Computed values

zinc-blende AlAs (F-43m), Ge_As defect | r2SCAN with HSE06 band edges (remark: this method missed its lab check) | most positive stable charge 1 e | lower end of the stable charge-state range -1 e
2H-MoS2 (P6_3/mmc), H_S defect | r2SCAN+rVV10 with HSE06 band edges (remark: this method missed its lab check) | most positive stable charge 1 e | lower end of the stable charge-state range -1 e
alpha-Si3N4 (P31c), Ta on Si's site, on the 6c site with 4 N neighbours at a mean 1.74 Å | HSE (remark: this method missed its lab check) | most positive stable charge 1 e
WO3 (P2_1/c), F_i defect | DD-RSH-CAM (remark: a lower state may be missing; the guest may have taken a host atom's site; this method missed its lab check) | most positive stable charge 3 e
zinc-blende Ge0.5Si0.5, C_i defect | r2SCAN with HSE06 band edges (remark: a lower state may be missing) | most positive stable charge 1 e | lower end of the stable charge-state range -1 e
trigonal Te (P3121), interstitial P | r2SCAN+rVV10 with HSE06 band edges (remark: a lower state may be missing; a charge may not be stable; a further charge may be stable; this method missed its lab check) | most positive stable charge 3 e
YAl3N4 (Cm), Mg_Y defect, an ordered alloy | r2SCAN with HSE06 band edges (remark: this method missed its lab check) | most positive stable charge 1 e | lower end of the stable charge-state range -1 e
MgO (Fm-3m), Au_Mg defect | r2SCAN with HSE06 band edges (remark: a further charge may be stable; this method missed its lab check) | most positive stable charge 3 e | lower end of the stable charge-state range -1 e
CuAu-ordered Ga0.5Al0.5As (P-4m2), Si_Al defect, an ordered alloy | r2SCAN with HSE06 band edges (remark: this method missed its lab check) | most positive stable charge 1 e | lower end of the stable charge-state range 0.00 e
cristobalite-like GeSe2 (I-42d), O on Se's site | DD-RSH-CAM (remark: a further charge may be stable) | most positive stable charge 0.00 e
ZnTe (F-43m), Al on Zn's site | r2SCAN+rVV10 with HSE06 band edges (remark: a charge may not be stable; a further charge may be stable; this method missed its lab check) | most positive stable charge 1 e | lower end of the stable charge-state range -1 e
3C-SiC, La_Si defect | HSE (remark: a charge may not be stable; a further charge may be stable; not checked against measurements) | most positive stable charge 1 e
monoclinic ZrO2 (P21/c), Nb on Zr's site | HSE (remark: this method missed its lab check) | most positive stable charge 1 e | lower end of the stable charge-state range -1 e
Ta3N5 (Cmcm), C_Ta defect, on the 8f site with 6 N neighbours at a mean 2.09 Å | HSE (remark: not checked against measurements) | most positive stable charge 3 e | lower end of the stable charge-state range -1 e
ordered In0.125Al0.875N (Cm), O_N defect, an ordered alloy, on the 4b site with 3 Al + 1 In neighbours at a mean 1.92 Å | DD-RSH-CAM (remark: a lower state may be missing; a further charge may be stable; this method missed its lab check) | most positive stable charge 1 e | lower end of the stable charge-state range -1 e
ordered PbZr0.5Ti0.5O3 (R3m), Mo_Zr defect | r2SCAN with HSE06 band edges (remark: a further charge may be stable) | most positive stable charge 2 e | lower end of the stable charge-state range -1 e